{"formula": "trigonal Sn₂Sb₂Te₅", "sg": "P3̄m1", "xc": "hybrid DFT (HSE06)", "computed band gap [eV]": 0.44}